DFT results

Within r2SCAN+rVV10, polar o-phase (Pca21) Hf0.5Zr0.5O2(001) with CoSi2(110) top and bottom contacts shorted together (8 cation planes thick, ordered alloy, fluorite-type CoSi2 strained to fit the film, abrupt single-domain model, polarization counted from cubic fluorite, at the interface that the polarization points away from) (remark: not checked against measurements) is found to have an areal density of contacts from the film's Zr to the electrode's Si of 7.6 per nm², a shortest length of contacts from the film's Zr to the electrode's Si of 2.92 Å, a mean length of contacts from the film's Zr to the electrode's Si of 3.15 Å, an areal density of contacts from the film's Hf to the electrode's Co of 1.3 per nm², a shortest length of contacts from the film's Hf to the electrode's Co of 3.55 Å and a mean length of contacts from the film's Hf to the electrode's Co of 3.55 Å.